Formula	System	Functional	Remark	Hf Bader charge (ground state) [e]	Bader charge on core-ionised Hf, counting the hole's positive charge [e]
non-crystalline HfO$_{2}$ carrying 6.7 fluorine atoms per nm² of surface	surface Hf atom (bonded to 3 O and 4 F, and to N of the adsorbate; 2.6 Å below the adsorbate-free surface's top heavy atom) beside intact adsorbed SiMe3(NHSiMe3), coverage 0.84 × 10¹⁴ cm⁻²	r2SCAN on r2SCAN+rVV10 geometries	one small patch, and a learned potential made the glass; the surface is metastable, as it has a lower form	2.70	2.84